Computed values

Within r²SCAN, CuCd₂InSe₄ (space group Cm, monoclinic) (+1% isotropic strain within the (010) plane) (remark: without LO-TO splitting) is found to have a top optical phonon of 202 cm⁻¹.
Within SG4, ordered Mg₀.₅Zn₀.₅Pt₃ (space group Fm3̄m, cubic) (remark: without LO-TO splitting) is found to have a top optical phonon of 300 cm⁻¹.
Within HSE06, TlAsSe₂ (space group R3m, rhombohedral) (lattice parameters set to TlAsTe₂ values) (remark: without LO-TO splitting) is found to have a top optical phonon of 188 cm⁻¹.
Within HSE06, ordered AlTe₀.₅S₀.₅ (space group R3m, rhombohedral) (lattice parameters set to Ga₂TeS values) (remark: without LO-TO splitting) is found to have a top optical phonon of 331 cm⁻¹.
Within PET-OMat-S (machine-learned potential), BaAg5 (space group F-43m) (remark: without LO-TO splitting) is found to have a top optical phonon of 178 cm⁻¹.
Within HSE06, TaNb2Au6 (space group R-3m) (at 6 GPa) (remark: without LO-TO splitting) is found to have a top optical phonon of 197 cm⁻¹.
Within PBEsol, Au₃AsTe₄ (space group I4̄2m, tetragonal) (+2.25% isotropic strain within the (001) plane) (remark: without LO-TO splitting) is found to have a top optical phonon of 168 cm⁻¹.
Within PBEsol, Ba₂Pt₂SnSbGe₄ (space group Amm2, orthorhombic) (remark: without LO-TO splitting) is found to have a top optical phonon of 222 cm⁻¹.